Relaxed structures from a DFT study of P on Si's site next to a vacancy of Si in SiGe (F-43m)

They can include metastable forms and reference structures, such as a clean host or a free molecule. Learned potentials proposed many of the starting structures, and made any amorphous part.

A periodic cell (Ge108PSi106, charge -1, net moment 2 μB), relaxed in HSE06:
215
Lattice="-0.0001 0 -16.6403 16.6402 0 0.0001 0 -16.6402 0" pbc="T T T"
Ge 0.027 -16.623 -16.626
Ge 11.117 -16.613 -16.627
Ge 2.757 -13.894 -16.626
Ge 8.327 -13.86 -16.635
Ge 5.53 -11.109 -16.636
Ge 11.107 -11.074 -16.629
Ge 2.747 -8.343 -16.627
Ge 8.317 -8.324 -16.638
Ge 13.848 -8.334 -16.629
Ge 5.543 -5.555 -16.636
Ge 16.634 -5.554 -16.635
Ge 11.098 -5.543 -16.638
Ge 8.329 -2.769 -16.636
Ge 13.882 -2.756 -16.636
Ge 13.965 -13.72 -16.499
Ge 16.498 -11.191 -16.502
Si 6.94 -15.25 -15.252
Si 12.519 -15.207 -15.253
Si 9.722 -12.476 -15.252
Si 1.341 -9.746 -15.252
Si 6.926 -9.717 -15.25
Si 4.148 -6.946 -15.252
Si 9.713 -6.939 -15.25
Si 15.25 -6.949 -15.252
Si 1.384 -4.166 -15.252
Si 6.938 -4.165 -15.254
Si 12.49 -4.153 -15.25
Si 4.179 -1.406 -15.272
Si 9.72 -1.375 -15.252
P 1.403 -15.269 -15.209
Si 4.137 -12.487 -15.227
Si 12.521 -9.748 -15.206
Si 15.26 -1.363 -15.227
Ge 16.451 -13.675 -14.208
Ge 14.044 -11.274 -14.109
Ge 8.329 -16.634 -13.864
Ge 5.551 -13.865 -13.865
Ge 11.115 -13.85 -13.855
Ge 8.326 -11.095 -13.867
Ge 5.54 -8.327 -13.865
Ge 11.106 -8.333 -13.875
Ge 16.623 -8.343 -13.855
Ge 2.767 -5.555 -13.864
Ge 8.324 -5.551 -13.867
Ge 13.868 -5.553 -13.867
Ge -0.001 -2.778 -13.865
Ge 5.554 -2.781 -13.862
Ge 11.101 -2.766 -13.865
Ge 2.799 -0.025 -13.881
Ge 13.878 -16.604 -13.847
Ge 2.738 -11.105 -13.847
Si 15.324 -15.172 -12.569
Si 1.307 -12.551 -12.568
Si 12.549 -12.422 -12.556
Si 15.195 -9.777 -12.557
Si 4.15 -15.238 -12.483
Si 9.717 -15.241 -12.483
Si 6.937 -12.476 -12.478
Si 4.149 -9.715 -12.484
Si 9.715 -9.706 -12.48
Si 1.374 -6.944 -12.484
Si 6.932 -6.937 -12.482
Si 12.48 -6.942 -12.48
Si 4.157 -4.164 -12.481
Si 9.711 -4.158 -12.482
Si 15.25 -4.163 -12.478
Si 1.371 -1.376 -12.483
Si 6.938 -1.383 -12.481
Si 12.489 -1.375 -12.484
Ge 13.883 -13.851 -11.152
Ge 16.625 -11.109 -11.152
Ge 11.1 -16.633 -11.096
Ge 16.624 -16.6 -11.125
Ge 2.734 -13.85 -11.124
Ge 8.325 -13.865 -11.093
Ge 5.541 -11.094 -11.094
Ge 11.121 -11.104 -11.123
Ge 2.766 -8.326 -11.096
Ge 8.321 -8.324 -11.095
Ge 13.878 -8.348 -11.123
Ge 5.545 -5.55 -11.093
Ge 16.638 -5.551 -11.093
Ge 11.098 -5.547 -11.095
Ge 2.773 -2.766 -11.101
Ge 8.324 -2.771 -11.093
Ge 13.867 -2.767 -11.095
Ge 5.54 0 -11.1
Si 1.384 -15.25 -9.717
Si 6.931 -15.25 -9.71
Si 12.502 -15.234 -9.737
Si 4.143 -12.486 -9.724
Si 9.721 -12.473 -9.719
Si 15.252 -12.479 -9.733
Si 1.367 -9.728 -9.737
Si 6.931 -9.709 -9.707
Si 12.482 -9.708 -9.719
Si 4.154 -6.939 -9.708
Si 9.708 -6.934 -9.708
Si 15.247 -6.947 -9.719
Si 1.383 -4.157 -9.711
Si 6.934 -4.161 -9.708
Si 12.483 -4.158 -9.707
Si 4.158 -1.385 -9.706
Si 9.713 -1.381 -9.708
Si 15.259 -1.369 -9.725
Ge 2.768 -16.635 -8.323
Ge 8.323 -16.636 -8.321
Ge 13.87 -16.628 -8.333
Ge 5.537 -13.864 -8.327
Ge 11.105 -13.864 -8.333
Ge 16.634 -13.861 -8.332
Ge 2.761 -11.096 -8.333
Ge 8.323 -11.096 -8.323
Ge 13.87 -11.097 -8.331
Ge 5.542 -8.324 -8.318
Ge 11.097 -8.323 -8.324
Ge 16.638 -8.331 -8.333
Ge 2.77 -5.549 -8.321
Ge 8.321 -5.547 -8.32
Ge 13.87 -5.55 -8.324
Ge 5.547 -2.773 -8.32
Ge 11.098 -2.768 -8.318
Ge 16.637 -2.764 -8.327
Si 4.157 -15.251 -6.933
Si 9.717 -15.247 -6.934
Si 15.254 -15.246 -6.937
Si 1.38 -12.48 -6.937
Si 6.929 -12.48 -6.934
Si 12.484 -12.478 -6.936
Si 4.149 -9.714 -6.936
Si 9.708 -9.707 -6.934
Si 15.251 -9.71 -6.936
Si 1.38 -6.943 -6.934
Si 6.932 -6.936 -6.934
Si 12.481 -6.934 -6.934
Si 4.158 -4.163 -6.934
Si 9.709 -4.158 -6.933
Si 15.254 -4.155 -6.934
Si 1.384 -1.383 -6.934
Si 6.936 -1.385 -6.934
Si 12.488 -1.375 -6.936
Ge -0.002 -16.634 -5.545
Ge 5.548 -16.638 -5.548
Ge 11.108 -16.63 -5.538
Ge 2.767 -13.865 -5.545
Ge 8.322 -13.863 -5.544
Ge 13.871 -13.861 -5.542
Ge 5.535 -11.097 -5.542
Ge 11.096 -11.092 -5.545
Ge 16.635 -11.097 -5.542
Ge 2.764 -8.334 -5.538
Ge 8.319 -8.322 -5.545
Ge 13.866 -8.322 -5.545
Ge 5.545 -5.55 -5.545
Ge 11.095 -5.545 -5.545
Ge 16.637 -5.549 -5.544
Ge 2.771 -2.774 -5.548
Ge 8.324 -2.771 -5.545
Ge 13.871 -2.762 -5.542
Si 6.933 -15.252 -4.155
Si 1.38 -15.247 -4.154
Si 9.713 -12.479 -4.152
Si 6.928 -9.71 -4.159
Si 12.482 -9.709 -4.154
Si 4.155 -6.941 -4.16
Si 9.708 -6.934 -4.158
Si 15.253 -6.94 -4.152
Si 1.386 -4.159 -4.155
Si 6.936 -4.162 -4.16
Si 12.484 -4.155 -4.159
Si 4.164 -1.39 -4.164
Si 9.715 -1.382 -4.159
Si 12.496 -15.243 -4.137
Si 4.144 -12.482 -4.145
Si 15.248 -12.474 -4.145
Si 1.377 -9.722 -4.137
Si 15.255 -1.37 -4.145
Ge 8.33 -16.635 -2.771
Ge 5.54 -13.865 -2.765
Ge 11.111 -13.852 -2.751
Ge 16.637 -13.864 -2.757
Ge 8.319 -11.092 -2.77
Ge 13.861 -11.088 -2.753
Ge 5.539 -8.328 -2.768
Ge 11.093 -8.319 -2.769
Ge 16.626 -8.338 -2.751
Ge 2.768 -5.556 -2.771
Ge 8.321 -5.547 -2.769
Ge 13.866 -5.546 -2.77
Ge 5.549 -2.775 -2.773
Ge 11.102 -2.765 -2.768
Ge 16.638 -2.766 -2.765
Ge 2.775 -0.001 -2.781
Ge 13.893 -16.613 -2.728
Ge 2.747 -11.119 -2.729
Si 4.158 -15.27 -1.38
Si 9.718 -15.246 -1.38
Si 6.932 -12.481 -1.381
Si 4.146 -9.714 -1.376
Si 9.708 -9.709 -1.38
Si 1.38 -6.944 -1.38
Si 6.931 -6.938 -1.384
Si 12.483 -6.935 -1.38
Si 4.162 -4.17 -1.39
Si 9.712 -4.157 -1.384
Si 15.255 -4.159 -1.381
Si 1.404 -1.384 -1.38
Si 6.944 -1.389 -1.39
Si 12.488 -1.372 -1.376
Si 15.25 -15.177 -1.31
Si 1.313 -12.477 -1.312
Si 12.508 -12.481 -1.34
Si 15.254 -9.735 -1.34
Ge 2.777 -2.788 -0.001
Ge 5.562 -0.003 -0.001

A periodic cell (Ge108PSi106, charge -2, net moment 1 μB), relaxed in HSE06:
215
Lattice="-0.0001 0 -16.6403 16.6402 0 0.0001 0 -16.6402 0" pbc="T T T"
Ge 2.764 -13.92 -16.611
Ge 8.303 -13.888 -16.621
Ge 0.008 -11.103 -16.637
Ge 5.538 -11.108 -16.632
Ge 11.087 -11.091 -16.636
Ge 2.776 -8.318 -16.637
Ge 13.877 -8.317 -16.637
Ge 0.022 -5.506 -16.62
Ge 13.875 -2.767 -16.635
Ge 0.036 -0.001 -16.625
Ge 11.09 -0.002 -16.636
Ge 3.064 -2.507 -16.379
Ge 5.426 -0.241 -16.379
Si 6.901 -15.305 -15.271
Si 12.48 -15.253 -15.251
Si 9.698 -12.485 -15.254
Si 6.922 -9.705 -15.255
Si 12.477 -9.699 -15.255
Si 4.136 -6.893 -15.263
Si 9.696 -6.922 -15.256
Si 15.268 -6.919 -15.26
Si 12.482 -4.156 -15.254
Si 1.449 -4.068 -15.324
Si 15.269 -1.382 -15.25
Si 1.418 -15.308 -15.174
Si 4.158 -12.51 -15.249
Si 15.251 -12.479 -15.246
Si 1.39 -9.709 -15.25
Si 6.885 -4.078 -15.238
Si 9.696 -1.382 -15.249
Ge 5.424 -2.504 -14.115
Ge 2.931 -0.23 -14.101
Ge 8.317 -16.629 -13.854
Ge 0.001 -13.874 -13.876
Ge 5.533 -13.913 -13.861
Ge 11.095 -13.861 -13.864
Ge 2.776 -11.105 -13.869
Ge 8.307 -11.099 -13.867
Ge 13.866 -11.083 -13.868
Ge 0.011 -8.306 -13.868
Ge 5.539 -8.295 -13.885
Ge 11.084 -8.313 -13.871
Ge 2.763 -5.479 -13.886
Ge 8.288 -5.524 -13.899
Ge 13.875 -5.54 -13.868
Ge 0.036 -2.757 -13.87
Ge 11.09 -2.769 -13.87
Ge 13.871 0.001 -13.867
Si 4.083 -15.346 -12.573
Si 4.197 -4.031 -12.6
Si 9.712 -15.251 -12.479
Si 15.253 -15.247 -12.474
Si 1.385 -12.491 -12.48
Si 6.914 -12.498 -12.491
Si 12.48 -12.471 -12.479
Si 4.157 -9.698 -12.493
Si 9.695 -9.703 -12.485
Si 15.261 -9.698 -12.483
Si 1.404 -6.905 -12.497
Si 6.921 -6.908 -12.491
Si 12.479 -6.927 -12.487
Si 9.688 -4.153 -12.494
Si 15.27 -4.143 -12.496
Si 6.901 -1.408 -12.531
Si 12.48 -1.384 -12.48
Si 1.42 -1.306 -12.537
Ge 5.519 -5.479 -11.157
Ge 5.534 -16.635 -11.141
Ge 11.095 -16.637 -11.088
Ge 2.789 -13.905 -11.132
Ge 8.313 -13.868 -11.096
Ge 13.864 -13.863 -11.091
Ge 0.006 -11.092 -11.097
Ge 5.541 -11.096 -11.103
Ge 11.085 -11.088 -11.095
Ge 2.774 -8.306 -11.104
Ge 8.305 -8.308 -11.104
Ge 13.868 -8.314 -11.097
Ge 0.005 -5.535 -11.103
Ge 11.085 -5.539 -11.106
Ge 8.304 -2.753 -11.114
Ge 13.872 -2.771 -11.097
Ge 2.766 -2.743 -11.15
Ge 0.002 -0.008 -11.103
Si 1.385 -15.253 -9.719
Si 6.914 -15.265 -9.726
Si 12.48 -15.251 -9.699
Si 4.149 -12.498 -9.726
Si 9.699 -12.481 -9.708
Si 15.257 -12.478 -9.706
Si 1.392 -9.7 -9.711
Si 6.926 -9.706 -9.716
Si 12.479 -9.704 -9.71
Si 4.166 -6.901 -9.739
Si 9.702 -6.929 -9.716
Si 15.259 -6.925 -9.714
Si 12.477 -4.155 -9.711
Si 1.403 -4.138 -9.735
Si 6.925 -4.149 -9.729
Si 4.158 -1.381 -9.738
Si 9.699 -1.387 -9.711
Si 15.252 -1.378 -9.707
Ge 0.006 -13.869 -8.32
Ge 5.541 -13.876 -8.324
Ge 11.085 -13.868 -8.315
Ge 2.775 -11.101 -8.329
Ge 8.312 -11.094 -8.321
Ge 13.866 -11.093 -8.32
Ge 0.001 -8.316 -8.323
Ge 5.539 -8.309 -8.338
Ge 11.09 -8.317 -8.325
Ge 2.772 -5.536 -8.336
Ge 8.31 -5.539 -8.335
Ge 13.871 -5.541 -8.322
Ge 0.008 -2.769 -8.332
Ge 5.538 -2.765 -8.336
Ge 11.088 -2.769 -8.318
Ge 2.776 -0.002 -8.333
Ge 8.307 0.001 -8.326
Ge 13.866 -0.001 -8.311
Si 4.156 -15.266 -6.926
Si 9.694 -15.258 -6.93
Si 15.26 -15.256 -6.926
Si 1.391 -12.483 -6.928
Si 6.926 -12.488 -6.933
Si 12.479 -12.483 -6.931
Si 4.161 -9.712 -6.94
Si 9.705 -9.709 -6.937
Si 15.255 -9.706 -6.934
Si 1.392 -6.927 -6.94
Si 6.934 -6.936 -6.946
Si 12.481 -6.931 -6.937
Si 4.159 -4.154 -6.942
Si 9.695 -4.159 -6.934
Si 15.267 -4.155 -6.934
Si 1.39 -1.382 -6.937
Si 6.922 -1.388 -6.933
Si 12.477 -1.387 -6.926
Ge 2.771 -8.325 -5.553
Ge 8.317 -8.324 -5.551
Ge 5.548 -5.548 -5.56
Ge 11.092 -5.544 -5.551
Ge 2.774 -13.876 -5.534
Ge 8.305 -13.877 -5.535
Ge 13.867 -13.87 -5.542
Ge 0.001 -11.095 -5.543
Ge 5.539 -11.11 -5.537
Ge 11.09 -11.097 -5.544
Ge 13.868 -8.319 -5.546
Ge 0.015 -5.543 -5.536
Ge 2.776 -2.77 -5.546
Ge 8.306 -2.771 -5.539
Ge 13.877 -2.77 -5.545
Ge 0.01 0 -5.535
Ge 5.539 -0.017 -5.523
Ge 11.084 -0.004 -5.54
Si 12.479 -15.259 -4.154
Si 9.702 -12.488 -4.156
Si 15.258 -12.486 -4.152
Si 1.392 -9.712 -4.154
Si 6.934 -9.719 -4.163
Si 12.481 -9.71 -4.158
Si 4.176 -6.944 -4.172
Si 9.709 -6.938 -4.165
Si 15.258 -6.931 -4.159
Si 6.922 -4.174 -4.151
Si 12.485 -4.159 -4.165
Si 1.403 -15.268 -4.134
Si 6.92 -15.265 -4.135
Si 4.165 -12.512 -4.129
Si 1.393 -4.14 -4.14
Si 4.136 -1.395 -4.121
Si 9.695 -1.389 -4.149
Si 15.267 -1.392 -4.148
Ge 0.005 -13.875 -2.763
Ge 11.084 -13.878 -2.766
Ge 2.772 -11.108 -2.764
Ge 8.31 -11.108 -2.766
Ge 13.871 -11.094 -2.769
Ge 0.015 -8.309 -2.771
Ge 5.548 -8.333 -2.776
Ge 11.091 -8.324 -2.771
Ge 2.804 -5.55 -2.777
Ge 8.329 -5.548 -2.776
Ge 13.869 -5.545 -2.772
Ge 11.099 -2.774 -2.776
Ge 8.287 -0.031 -2.75
Ge 13.875 -0.001 -2.768
Ge 5.519 -13.929 -2.707
Ge 0.02 -2.753 -2.735
Ge 5.541 -2.794 -2.736
Ge 2.76 -0.018 -2.709
Si 9.687 -15.267 -1.379
Si 15.269 -15.269 -1.371
Si 1.403 -12.507 -1.367
Si 6.925 -12.502 -1.376
Si 12.476 -12.484 -1.382
Si 4.159 -9.714 -1.382
Si 9.694 -9.707 -1.386
Si 15.267 -9.706 -1.382
Si 1.394 -6.913 -1.368
Si 6.921 -6.923 -1.401
Si 12.485 -6.937 -1.387
Si 9.717 -4.161 -1.388
Si 15.258 -4.159 -1.386
P 4.109 -4.138 -1.365
Si 12.483 -1.386 -1.383
Si 4.192 -15.371 -1.261
Si 1.447 -1.457 -1.297
Si 6.886 -1.375 -1.305
Ge 13.872 -13.869 0.002
Ge 8.306 -8.311 0.001
Ge 5.542 -5.508 -0.02
Ge 11.099 -5.549 -0.001
Ge 8.328 -2.783 -0.008
